Computed values

| Crystal | Case | Method | Remark | Result |
|---|---|---|---|---|
| amorphous InGaZnO_x (In/Ga/Zn molar ratio 2/1/3) | Zn atom (bonded to 4 O; to 5 O without the defect; 2.16 Å from the defect) at an O vacancy (charge 0; the missing O was bonded to 1 In and 3 Zn; nearest metals In at 1.4 Å, Zn at 1.9 Å, Zn at 2.0 Å, Zn at 2.2 Å and Zn at 3.2 Å) | HSE06 on r²SCAN geometries | such values missed their lab check; a learned potential made the glass | ⁶⁷Zn NQCC (C_Q) -24.6 MHz |
| amorphous InGaZnO_x (In/Ga/Zn molar ratio 10/1/1) | Zn atom (bonded to 4 O; 3.83 Å from the defect) at interstitial H (charge -1; as H on metal; nearest metals In at 1.9 Å, In at 2.0 Å, Zn at 2.5 Å, In at 3.0 Å and In at 3.6 Å) | HSE06 on r²SCAN geometries | such values missed their lab check; a learned potential made the glass; usually not the lowest form at this charge | ⁶⁷Zn NQCC (C_Q) 19.8 MHz |
| non-crystalline Ga-Zn oxide of metal composition Ga:Zn = 1:2 | Zn atom (bonded to 4 O; 3.61 Å from the defect) at interstitial H (charge -1; as a hydroxyl; nearest metals Ga at 2.3 Å, Ga at 2.5 Å, Ga at 2.5 Å, Zn at 3.0 Å and Zn at 3.5 Å) | LAK on r²SCAN geometries | such values missed their lab check; a learned potential made the glass; metals trap two of the electrons, and in HSE06 such forms are almost never as stable as charge +1 | ⁶⁷Zn NQCC (C_Q) -13.9 MHz |
| amorphous InGaZnO_x (In/Ga/Zn molar ratio 3/1/1) | Zn atom (bonded to 4 O; 2.61 Å from the defect) at interstitial H (charge +1; as a hydroxyl; nearest metals In at 2.5 Å, Ga at 2.6 Å, Zn at 2.6 Å, In at 2.6 Å and In at 2.7 Å) | r2SCAN | such values missed their lab check; a learned potential made the glass | ⁶⁷Zn NQCC (C_Q) 25.6 MHz; electric-field-gradient (EFG) asymmetry η 0.45 |
| amorphous In-Ga-Zn oxide (In:Ga:Zn = 1:3:6) | Zn atom (bonded to 5 O; 2.37 Å from the defect) at an O vacancy (charge +2; the missing O was bonded to 3 In and 1 Zn; nearest metals Zn at 2.4 Å, In at 2.4 Å, In at 2.5 Å, In at 2.7 Å and In at 2.9 Å) | r2SCAN | such values missed their lab check; a learned potential made the glass; includes a lasting rearrangement of the glass | ⁶⁷Zn NQCC (C_Q) 36.4 MHz; electric-field-gradient (EFG) asymmetry η 0.32 |
| non-crystalline In-Zn oxide of metal composition In:Zn = 1:3 | Zn atom (bonded to 4 O; 2.95 Å from the defect) at interstitial H (charge -1; as a hydroxyl; nearest metals In at 2.6 Å, Zn at 2.7 Å, In at 2.7 Å, Zn at 2.9 Å and Zn at 2.9 Å) | LAK on r²SCAN geometries | such values missed their lab check; a learned potential made the glass; it may ionize in a larger cell; metals trap two of the electrons, and in HSE06 such forms are almost never as stable as charge +1; includes a lasting rearrangement of the glass | ⁶⁷Zn NQCC (C_Q) -21.8 MHz |
| non-crystalline In-Zn oxide of metal composition In:Zn = 1:5 | Zn atom (bonded to 4 O at 1.92 to 2.09 Å), defect-free, quenched sample 5 | r2SCAN | such values missed their lab check; a learned potential made the glass | ⁶⁷Zn NQCC (C_Q) 25.7 MHz; electric-field-gradient (EFG) asymmetry η 0.56 |
| non-crystalline Ga-Zn oxide of metal composition Ga:Zn = 2:1 | Zn atom (bonded to 4 O; 3.56 Å from the defect) at an O vacancy holding two H (charge 0; as two H on metals; the missing O was bonded to 2 Ga and 1 Zn; nearest metals Ga at 1.7 Å, Ga at 1.9 Å, Zn at 2.0 Å, Zn at 3.0 Å and Ga at 3.1 Å) | LAK on r²SCAN geometries | such values missed their lab check; a learned potential made the glass | ⁶⁷Zn NQCC (C_Q) -23.1 MHz |
| amorphous InGaZnO_x (In/Ga/Zn molar ratio 1/1/2) | Zn atom (bonded to 4 O at 1.90 to 2.07 Å), defect-free, quenched sample 7 | HSE06 on r²SCAN geometries | such values missed their lab check; a learned potential made the glass | ⁶⁷Zn NQCC (C_Q) 31.3 MHz |
| non-crystalline Ga-Zn oxide of metal composition Ga:Zn = 1:1 | Zn atom (bonded to 4 O; 3.78 Å from the defect) at an O vacancy (charge +2; the missing O was bonded to 3 Ga; nearest metals Ga at 1.8 Å, Ga at 2.2 Å, Ga at 2.5 Å, Zn at 2.9 Å and Zn at 3.8 Å) | LAK on r²SCAN geometries | such values missed their lab check; a learned potential made the glass; includes a lasting rearrangement of the glass | ⁶⁷Zn NQCC (C_Q) 20.5 MHz |
| non-crystalline In-Zn oxide of metal composition In:Zn = 2:1 | Zn atom (bonded to 3 O and 1 H; to 4 O without the defect; 1.72 Å from the defect) at an O vacancy holding one H (charge +1; as H on metal; the missing O was bonded to 2 In and 2 Zn; nearest metals Zn at 1.8 Å, Zn at 2.0 Å, In at 2.1 Å, In at 3.0 Å and In at 3.7 Å) | HSE06 on r²SCAN geometries | such values missed their lab check; a learned potential made the glass; includes a lasting rearrangement of the glass | ⁶⁷Zn NQCC (C_Q) 20.8 MHz |
| non-crystalline In-Zn oxide of metal composition In:Zn = 1:2 | Zn atom (bonded to 4 O; 3.62 Å from the defect) (the higher in coupling of 2 such) at interstitial H (charge -1; as H on metal; nearest metals Zn at 1.7 Å, Zn at 1.7 Å, Zn at 2.6 Å, Zn at 2.7 Å and Zn at 2.9 Å) | r2SCAN | such values missed their lab check; a learned potential made the glass; usually not the lowest form at this charge; includes a lasting rearrangement of the glass | ⁶⁷Zn NQCC (C_Q) 11.1 MHz; electric-field-gradient (EFG) asymmetry η 0.36 |
| amorphous InGaZnO_x (In/Ga/Zn molar ratio 1/1/4) | Zn atom (neighbours O at 1.88, 2.08 and 2.11 Å; H at 1.63 Å; nearest metal Ga at 2.66 Å; 1.35 Å from the defect) at an O vacancy holding one H (charge -1; as H on metal; the missing O was bonded to 2 Ga and 2 Zn; nearest metals Zn at 1.3 Å, Ga at 1.9 Å, Ga at 2.4 Å, Zn at 2.5 Å and Zn at 2.9 Å) | r2SCAN | such values missed their lab check; a learned potential made the glass; metals trap two of the electrons, and in HSE06 such forms are almost never as stable as charge +1 | ⁶⁷Zn NQCC (C_Q) -33.7 MHz; electric-field-gradient (EFG) asymmetry η 0.33 |
| amorphous In-Ga-Zn oxide (In:Ga:Zn = 3:2:1) | Zn atom (bonded to 4 O at 1.88 to 2.03 Å), defect-free, quenched sample 5 | r2SCAN | such values missed their lab check; a learned potential made the glass | ⁶⁷Zn NQCC (C_Q) -22.6 MHz; electric-field-gradient (EFG) asymmetry η 0.28 |
| amorphous In-Ga-Zn oxide (In:Ga:Zn = 4:1:1) | Zn atom (bonded to 4 O at 1.84 to 2.05 Å), defect-free, quenched sample 6 | r2SCAN | such values missed their lab check; a learned potential made the glass | ⁶⁷Zn NQCC (C_Q) -28.4 MHz; electric-field-gradient (EFG) asymmetry η 0.56 |
| non-crystalline Ga-Zn oxide of metal composition Ga:Zn = 1:5 | Zn atom (neighbours O at 1.92, 2.00 and 2.09 Å; H at 1.67 Å; nearest metal Zn at 2.87 Å; 1.67 Å from the defect) at an O vacancy holding two H (charge +2; as one H on metal and a hydroxyl; the missing O was bonded to 4 Zn; nearest metals Zn at 1.9 Å, Zn at 1.9 Å, Zn at 2.3 Å, Zn at 2.9 Å and Zn at 3.1 Å) | r2SCAN | such values missed their lab check; a learned potential made the glass | ⁶⁷Zn NQCC (C_Q) 19.0 MHz; electric-field-gradient (EFG) asymmetry η 0.26 |
| amorphous InGaZnO_x (In/Ga/Zn molar ratio 1/4/1) | Zn atom (bonded to 4 O; 3.22 Å from the defect) at an O vacancy holding two H (charge +2; as one H on metal and a hydroxyl; the missing O was bonded to 2 Ga and 1 Zn; nearest metals Ga at 1.9 Å, Ga at 2.2 Å, Zn at 2.6 Å, Ga at 3.0 Å and Ga at 3.6 Å) | r2SCAN | such values missed their lab check; a learned potential made the glass; the sign means little, as η is near 1 | ⁶⁷Zn NQCC (C_Q) 18.8 MHz; electric-field-gradient (EFG) asymmetry η 0.96 |
| a-InGaZnO4 cooled at a rate of 270 × 10¹² K/s | Zn atom (bonded to 4 O; 1.78 Å from the defect) at an O vacancy with one H 4.0 Å away (charge +1; as H on metal; the missing O was bonded to 1 In and 2 Zn; the metals nearest to the vacant site are Zn at 1.8 Å, In at 2.2 Å, Zn at 2.3 Å, In at 2.8 Å and Ga at 3.1 Å) | HSE06 on r²SCAN geometries | such values missed their lab check; a learned potential made the glass; includes a lasting rearrangement of the glass | ⁶⁷Zn NQCC (C_Q) -20.7 MHz |
| amorphous In-Zn oxide (In:Zn = 1:1) | Zn atom (bonded to 4 O; 3.53 Å from the defect) at interstitial H (charge -1; as H on metal; nearest metals In at 1.9 Å, In at 2.0 Å, In at 2.6 Å, In at 3.2 Å and In at 3.5 Å) | r2SCAN | such values missed their lab check; a learned potential made the glass; usually not the lowest form at this charge | ⁶⁷Zn NQCC (C_Q) 18.1 MHz; electric-field-gradient (EFG) asymmetry η 0.83 |
| amorphous InGaZnO_x (In/Ga/Zn molar ratio 5/1/3) | Zn atom (neighbours O at 1.87, 1.94, 2.05 and 2.14 Å; nearest metal Zn at 2.78 Å; 2.74 Å from the defect) at an O vacancy (charge +2; the missing O was bonded to 2 In and 2 Zn; nearest metals In at 2.3 Å, In at 2.5 Å, Zn at 2.5 Å, Zn at 2.7 Å and Zn at 2.8 Å) | HSE06 on r²SCAN geometries | such values missed their lab check; a learned potential made the glass; includes a lasting rearrangement of the glass; the sign means little, as η is near 1 | ⁶⁷Zn NQCC (C_Q) -33.3 MHz; electric-field-gradient (EFG) asymmetry η 0.87 |
| amorphous InGaZnO_x (In/Ga/Zn molar ratio 1/3/2) | Zn atom (bonded to 4 O; 3.92 Å from the defect) (the lower in coupling of 2 such) at an O vacancy holding one H (charge +1; as H on metal; the missing O was bonded to 1 Ga and 3 Zn; nearest metals Zn at 1.9 Å, Zn at 1.9 Å, Ga at 2.4 Å, Zn at 3.0 Å and Ga at 3.4 Å) | LAK on r²SCAN geometries | such values missed their lab check; a learned potential made the glass; the sign means little, as η is near 1 | ⁶⁷Zn NQCC (C_Q) 19.9 MHz |
| amorphous InGaZnO_x (In/Ga/Zn molar ratio 5/1/6) | Zn atom (bonded to 4 O; 2.60 Å from the defect) at interstitial H (charge -1; as a hydroxyl; nearest metals Zn at 2.5 Å, Zn at 2.6 Å, Ga at 2.6 Å, Zn at 2.7 Å and Zn at 3.0 Å) | r2SCAN | such values missed their lab check; a learned potential made the glass; it may ionize in a larger cell; metals trap two of the electrons, and in HSE06 such forms are almost never as stable as charge +1; includes a lasting rearrangement of the glass | ⁶⁷Zn NQCC (C_Q) 19.6 MHz; electric-field-gradient (EFG) asymmetry η 0.37 |
| amorphous InGaZnO_x (In/Ga/Zn molar ratio 2/1/1) | Zn atom (bonded to 4 O and 1 H; to 4 O without the defect; 2.10 Å from the defect) at an O vacancy with one H 2.6 Å away (charge -1; as H on metal; the missing O was bonded to 1 In, 1 Ga and 2 Zn; the metals nearest to the vacant site are Ga at 1.6 Å, In at 1.7 Å, Zn at 2.2 Å, Zn at 2.3 Å and Zn at 3.6 Å) | HSE06 on r²SCAN geometries | such values missed their lab check; a learned potential made the glass; metals trap two of the electrons, and in HSE06 such forms are almost never as stable as charge +1 | ⁶⁷Zn NQCC (C_Q) -21.9 MHz |
| amorphous InGaZnO_x (In/Ga/Zn molar ratio 1/2/1) | Zn atom (neighbours O at 1.85, 1.86 and 1.92 Å; nearest metal Ga at 3.00 Å; 3.15 Å from the defect) at interstitial H (charge +1; as a hydroxyl; nearest metals Ga at 2.5 Å, In at 2.7 Å, In at 3.0 Å, Zn at 3.0 Å and Ga at 3.1 Å) | LAK on r²SCAN geometries | such values missed their lab check; a learned potential made the glass | ⁶⁷Zn NQCC (C_Q) 54.9 MHz; electric-field-gradient (EFG) asymmetry η 0.35 |
| amorphous InGaZnO_x (In/Ga/Zn molar ratio 2/1/2) | Zn atom (bonded to 4 O; to 5 O without the defect; 3.65 Å from the defect) at an O vacancy (charge +2; the missing O was bonded to 1 In, 1 Ga and 1 Zn; nearest metals Zn at 2.7 Å, Zn at 2.7 Å, Ga at 2.8 Å, In at 3.1 Å and Ga at 3.6 Å) | LAK on r²SCAN geometries | such values missed their lab check; a learned potential made the glass; includes a lasting rearrangement of the glass; the sign means little, as η is near 1 | ⁶⁷Zn NQCC (C_Q) 17.5 MHz |